According to r2SCAN+rVV10, fluorinated MgO(111) (13.1 bridging F/nm²) after O → 2 F exchange at 6.6 sites per nm² (0.92 nm² surface cell) (remark: a rebuilt layer, which a real surface needn't reach; from a provisional projection) has a mean ICOHP of the intact back bonds to F before the modification (lifted surface Mg bonded to 2 F of the added atoms) of -1.32 eV and a mean ICOHP of the intact back bonds to F after the modification (lifted surface Mg bonded to 2 F of the added atoms) of -1.15 eV.